Simulation summary

InPdPtLa [P6<sub>3</sub>mc, no. 186] by DFT (PBEsol) -> wavenumber of the lowest-lying optical phonon at the Brillouin zone centre (negative if imaginary) 49.64 cm^-1
Nb<sub>5</sub>Se<sub>4</sub> [I4/m, no. 87], Li<sub>Nb</sub> center (7-fold site), on 1 of 15 sublattice sites by r2SCAN meta-GGA -> length of lattice vector a 9.899 Å, c-axis length 3.495 Å, average nearest-neighbor distance at the 7-coordinate dopant site 2.696 Å, ΔV/V (per-atom volumes) 0.433 %
NbZr<sub>3</sub>Hf (010) surface [P-1, no. 2], slab thickness = 7.0 Å by v2-sregTM -> DOS within ~0.2 eV of E<sub>F</sub> 1.301 states/eV per atom
TaCoBaO<sub>5</sub> [C2/c, no. 15] by MACE-MPA-0 (machine-learned potential) -> G<sub>Hill</sub> 38.27 GPa, E<sub>Hill</sub> 102.8 GPa, ν<sub>H</sub> 0.344, longitudinal sound velocity v<sub>l</sub> (polycrystalline) 5.047 km s⁻¹, transverse wave speed c<sub>T</sub> in a polycrystalline solid 2.463 km s⁻¹, Debye temperature (elastic) 333.7 K
Bi<sub>6</sub>Ca<sub>8</sub>Sr [R-3, no. 148] by DFT (PBEsol) -> Debye temperature (elastic) 139.9 K
MnAlF5 [Cmcm], Cu substituting for Mn, 1 in 6 by optPBE-vdW (remark: doubtful: the moment doesn't fit the electron count, so bands are partly filled on this k-mesh) -> net spin magnetization integrated over the cell 25.47 μB, largest local magnetic moment (spin contribution) 4.579 μB
calcium peroxide [Pna2<sub>1</sub>, no. 33] by HSE06 hybrid DFT -> formation energy -2.03 eV per atom; vs expt.: CaO2 (I4/mmm): formation enthalpy = -157.5 kcal/mol, or -2.277 eV/atom
In<sub>5</sub>YCa<sub>4</sub> (110) surface [P4/mmm, no. 123], slab thickness = 10.7 Å by DFT-LDA -> electron work function 3.54 eV
Sc<sub>16</sub>Zr<sub>2</sub>As<sub>6</sub>P<sub>9</sub>S<sub>3</sub> [P1, no. 1], long dopant–dopant distance by r2SCAN meta-GGA -> length of lattice vector a 8.464 Å, cell parameter along the b axis 10.00 Å, c-axis length 10.01 Å, shortest Zr···Zr pair distance d<sub>min</sub> 6.532 Å
Al<sub>3</sub>IrTi<sub>2</sub> [P6<sub>3</sub>/mmc, no. 194], Co<sub>Ir</sub> center, on 1 of 6 sublattice sites by PET-OMat-S (machine-learned potential) -> substitution energy 1.22 eV
Zn<sub>3</sub>Se<sub>2</sub>Te (010) surface [Cc, no. 9], slab thickness = 6.1 Å by Stillinger-Weber (force field) -> surface energy γ 0.83 J m-2
niobium monoxide [Pm-3m, no. 221], Sc<sub>Nb</sub> center, on 1 of 12 sublattice sites by r²SCAN+rVV10 -> substitution energy -1.64 eV
Pt<sub>4</sub>SSe<sub>3</sub>Te<sub>4</sub> [Pm, no. 6], neutral Pt<sub>Te</sub> center (site 3 of 4), 24-atom host supercell by vdW-DF -> DOS within ~0.4 eV of E<sub>F</sub> 0.292 states/eV per atom
Pt2Al3 [P-3m1], Na substituting for Pt, 1 in 18 by HSE06 hybrid DFT -> DOS within ~0.4 eV of E<sub>F</sub> 0.162 states/eV per atom
CdPb<sub>2</sub>SeTe<sub>2</sub> (11-20) surface [P3m1, no. 156], slab thickness = 4.4 Å by WC (remark: doubtful: it includes the strain energy of another functional's geometry) -> surface energy γ 0.22 J m-2
In<sub>3</sub>AgIr<sub>2</sub>Y<sub>3</sub> [P-62m, no. 189] by r2SCAN meta-GGA (remark: doubtful) -> DOS within ~0.2 eV of E<sub>F</sub> 0.566 states/eV per atom
TaLiNa<sub>2</sub>S<sub>4</sub> [P-42m, no. 111], Zr<sub>Ta</sub> center, on 1 of 4 sublattice sites by MACE-MPA-0 (machine-learned potential) -> substitution energy -0.36 eV
GaZnNb (100) surface [P4/nmm, no. 129], slab thickness = 9.2 Å by optB88-vdW (remark: doubtful: it includes the strain energy of another functional's geometry) -> surface energy γ 2.08 J m-2
BaTa2O6 [P4/mmm], neutral Ta vacancy, 36-atom cell by TASK -> net spin magnetization integrated over the cell 5 μB, largest local magnetic moment (spin contribution) 1.427 μB
Al<sub>4</sub>Pt<sub>4</sub>Sr<sub>3</sub> [I-42m, no. 121], neutral Pt<sub>i</sub> center, 33-atom host supercell by r2SCAN meta-GGA -> largest displacement of a host atom 0.778 Å
Fe7Co [R-3m], neutral Fe vacancy (site 4 of 4), 32-atom cell by DFT-LDA -> DOS within ~0.4 eV of E<sub>F</sub> 1.069 states/eV per atom, spin polarization near E<sub>F</sub> 3.65 %, net spin magnetization integrated over the cell 70.89 μB, largest local magnetic moment (spin contribution) 2.568 μB
TaNbO5 [Cm] by DFT (PBEsol) -> hole effective mass (harmonic mean over directions) 1.218 m_0, G<sub>Hill</sub> 23.58 GPa, E<sub>Hill</sub> 63.01 GPa, enthalpy of mixing ΔH<sub>mix</sub> from the C2/m end members Nb<sub>2</sub>O<sub>5</sub> and Ta<sub>2</sub>O<sub>5</sub> 1.681 meV atom⁻¹, ν<sub>H</sub> 0.336, longitudinal sound velocity v<sub>l</sub> (polycrystalline) 4.490 km s⁻¹
Pt<sub>2</sub>Sn<sub>2</sub>TiSe<sub>10</sub>, neutral V<sub>Se</sub> center (next to 1 Pt and 2 Sn) in a sheet, 30 atoms per supercell, pure elements as reference by TM (remark: doubtful: it includes the strain energy of another functional's geometry) -> energy of formation 1.90 eV
chalcopyrite silver indium selenide [I-42d, no. 122], Ir<sub>Ag</sub> center, on 1 of 8 sublattice sites by r²SCAN+D3(BJ) (remark: doubtful: the moment doesn't fit the electron count, so bands are partly filled on this k-mesh) -> net spin magnetization integrated over the cell 1.111 μB, largest local magnetic moment (spin contribution) 0.599 μB
Ge4P5N3 [R3] by r2SCAN meta-GGA -> volumetric mass density 4.804 g/cm^3, average nearest-neighbor distance 1.935 Å, length of lattice vector a 7.854 Å, c-axis length 9.461 Å
Ru<sub>2</sub>Mg<sub>2</sub>P (100) surface [P4/mbm, no. 127], slab thickness = 12.0 Å by DFT (PBEsol) -> surface energy γ 2.05 J m-2
rhombohedral aluminum carbide, Li<sub>Al</sub> center (site 2 of 2), on 1 of 16 sublattice sites by r2SCAN meta-GGA -> substitution energy 2.18 eV
Zn<sub>2</sub>SnMgO<sub>4</sub> [Cm, no. 8], Au<sub>Zn</sub> center (site 2 of 2), on 1 of 8 sublattice sites by PET-OMat-S (machine-learned potential) (remark: doubtful: it relaxed to a cell whose proportions differ from the given one's by over 8%) -> substitution energy 1.95 eV
TaTi<sub>6</sub>SiC<sub>4</sub> [P-6m2, no. 187], Sc<sub>Ta</sub> center, on 1 of 4 sublattice sites by MS-B86bl (remark: doubtful: it includes the strain energy of another functional's geometry) -> substitution energy -0.07 eV
CaK<sub>2</sub>Br<sub>4</sub> (100) surface [C2/m, no. 12], slab thickness = 18.3 Å by PET-OMat-S (machine-learned potential) -> surface energy γ 0.13 J m-2
Zn<sub>2</sub>Au<sub>2</sub>Ba<sub>3</sub>As<sub>4</sub> [P-3m1, no. 164], Co<sub>Au</sub> center, on 1 of 6 sublattice sites by DFT (PBEsol) (remark: doubtful: the moment doesn't fit the electron count, so bands are partly filled on this k-mesh) -> net spin magnetization integrated over the cell 1.503 μB, largest local magnetic moment (spin contribution) 1.151 μB
Y2Co3AlGe4 [P-4m2] by DFT-LDA -> DOS within ~0.4 eV of E<sub>F</sub> 0.686 states/eV per atom, largest local magnetic moment (spin contribution) 0.000 μB